First-principles data

Compound; Space group; Case; lab value; Method; Result
Pb2Bi2Se5; Pnma; -; -; r²SCAN+rVV10; "crystal density 7.67 g/cm3; signed distance to the hull of all other phases (positive above) 32 meV/atom; E_coh 3.27 eV atom⁻¹"
Ba2Ge; Pnma; -; -; r²SCAN; "crystal density 4.92 g/cm3; signed distance to the hull of all other phases (positive above) -66 meV/atom; E_coh 3.29 eV atom⁻¹"
L21 InCu2Er; -; -; -; r²SCAN; "crystal density 9.73 g/cm3; signed distance to the hull of all other phases (positive above) 31 meV/atom; total density of states (TDOS) at EF 0.32 per eV per atom"
triclinic In6Nb2Cs13As10; P-1, No. 2; -; density 4.874 g/cm³ (triclinic, calculated from X-ray cell); r²SCAN+rVV10; "crystal density 4.83 g/cm3; signed distance to the hull of all other phases (positive above) 14 meV/atom; E_coh 2.90 eV atom⁻¹"
tetragonal Ti2Na2Sb2O; I4/mmm, No. 139; treated as non-magnetic; -; r²SCAN+rVV10; "crystal density 4.75 g/cm3; E_coh 4.18 eV atom⁻¹; total density of states (TDOS) at EF 0.586 per eV per atom"
Sr2SnS4; Ama2; -; Sr2SnS4 (orthorhombic): density 3.76 g/cm³ (calculated from X-ray cell); r²SCAN; "crystal density 3.66 g/cm3; signed distance to the hull of all other phases (positive above) 16 meV/atom; E_coh 4.30 eV atom⁻¹"
trigonal MoTi5N6; P-3m1, No. 164; -; -; r²SCAN; "crystal density 6.07 g/cm3; signed distance to the hull of all other phases (positive above) 54 meV/atom; E_coh 6.47 eV atom⁻¹; total density of states (TDOS) at EF 0.47 per eV per atom"
rhombohedral ZnGeBiAs; R3m, No. 160; -; -; r²SCAN+rVV10; "crystal density 6.62 g/cm3; signed distance to the hull of all other phases (positive above) 82 meV/atom; E_coh 2.87 eV atom⁻¹; total density of states (TDOS) at EF 0.06 per eV per atom"